compound & symmetry & system & method & result & experimental value \\
\hline
CSi$_{5}$ & P3m1 & - & PBEsol & elastic tensor component C$_{33}$ 264.7 GPa; elastic tensor component C$_{44}$ 55.18 GPa; ν (Hill average) 0.267; empirical Vickers hardness estimate 8.415 GPa; speed of sound (longitudinal, polycrystalline) 8.304 km/s; speed of sound (shear waves, polycrystal) 4.679 km/s & - \\
W$_{3}$NbS$_{7}$Se & P3m1 & - & GFN1-xTB (tight binding) & elastic tensor component C$_{33}$ 86.67 GPa; elastic tensor component C$_{44}$ 6.20 GPa & - \\
HfSi$_{4}$C$_{5}$ & I$\bar{4}$ & - & GFN1-xTB (tight binding) & elastic tensor component C$_{33}$ 261.0 GPa; elastic tensor component C$_{44}$ 115.8 GPa; ν (Hill average) 0.288; speed of sound (longitudinal, polycrystalline) 7.842 km/s; speed of sound (shear waves, polycrystal) 4.276 km/s; Debye temperature from elastic constants 618.0 K & - \\
CuPt-ordered Ga$_{2}$PAs & - & - & LDA & elastic tensor component C$_{33}$ 168.2 GPa; elastic tensor component C$_{44}$ 45.10 GPa; ν (Hill average) 0.241; empirical Vickers hardness estimate 7.685 GPa; speed of sound (longitudinal, polycrystalline) 5.535 km/s; speed of sound (shear waves, polycrystal) 3.234 km/s & - \\
Lu2CuGa8 & P4/mmm & - & r2SCAN & elastic tensor component C$_{33}$ 142.4 GPa; elastic tensor component C$_{44}$ 35.07 GPa; ν (Hill average) 0.292; speed of sound (longitudinal, polycrystalline) 3.979 km/s; speed of sound (shear waves, polycrystal) 2.156 km/s; Debye temperature from elastic constants 275.6 K & - \\
Li$_{3}$As & P6$_{3}$/mmc & cell parameters taken from Li$_{3}$Sb & PBE & elastic tensor component C$_{33}$ 47.70 GPa; elastic tensor component C$_{44}$ 12.07 GPa; ν (Hill average) 0.156; speed of sound (longitudinal, polycrystalline) 3.982 km/s; speed of sound (shear waves, polycrystal) 2.541 km/s; Debye temperature from elastic constants 307.7 K & - \\
InGa$_{3}$O$_{6}$ & R3 & - & r2SCAN & elastic tensor component C$_{33}$ 316.9 GPa; elastic tensor component C$_{44}$ 77.19 GPa; ν (Hill average) 0.315; speed of sound (longitudinal, polycrystalline) 7.006 km/s; speed of sound (shear waves, polycrystal) 3.640 km/s; Debye temperature from elastic constants 556.6 K & - \\
TiAl$_{2}$PbO$_{6}$ & P4/mmm & - & PBE & elastic tensor component C$_{33}$ 307.8 GPa; elastic tensor component C$_{44}$ 108.2 GPa; ν (Hill average) 0.255; speed of sound (longitudinal, polycrystalline) 7.069 km/s; speed of sound (shear waves, polycrystal) 4.056 km/s; Debye temperature from elastic constants 617.1 K & - \\
VTaLi$_{2}$O$_{6}$ & R$\bar{3}$ & - & PBE & elastic tensor component C$_{33}$ 281.8 GPa; elastic tensor component C$_{44}$ 108.6 GPa & - \\
Ga2SeS & P-3m1 & - & PBE+D3(BJ) & elastic tensor component C$_{33}$ 38.17 GPa; elastic tensor component C$_{44}$ 9.52 GPa; ν (Hill average) 0.243 & - \\
YGe$_{2}$NbO$_{8}$ & I$\bar{4}$ & - & PBE & elastic tensor component C$_{33}$ 232.4 GPa; elastic tensor component C$_{44}$ 47.04 GPa; ν (Hill average) 0.332; speed of sound (longitudinal, polycrystalline) 6.878 km/s; speed of sound (shear waves, polycrystal) 3.447 km/s; Debye temperature from elastic constants 517.4 K & - \\
CdS & P6$_{3}$mc & cell parameters taken from CdSe & r2SCAN & elastic tensor component C$_{33}$ 64.35 GPa; elastic tensor component C$_{44}$ 17.11 GPa; ν (Hill average) 0.252; speed of sound (longitudinal, polycrystalline) 3.732 km/s; speed of sound (shear waves, polycrystal) 2.148 km/s; Debye temperature from elastic constants 231.5 K & unstrained CdS (P63mc): transverse speed of sound 1.76 km/s; unstrained CdS (hexagonal, P63mc): C33 93.8 GPa (single crystal, constant electric field), Poisson's ratio 0.38 (polycrystal, 293 K); unstrained CdS (hexagonal, point group 6mm, P63mc): longitudinal speed of sound 4500 m/s, or 4.5 km/s (single crystal, extensional mode); unstrained CdS (wurtzite, P63mc): C44 15.04 GPa, Debye temperature 219 K (0 K) \\